Calculated properties

formula & symmetry & system & method & result \\
\hline
monoclinic yttrium niobate & P2/c & (001)-oriented surface, 10.6 Å film & PBE0@PBE & ionization potential 8.8 eV \\
Al4N3F3 & C2 & (100) surface, 4.1 Å film & PET-MAD-S 1.6+D3(BJ) (machine-learned potential) & surface energy 2.3 J/m² \\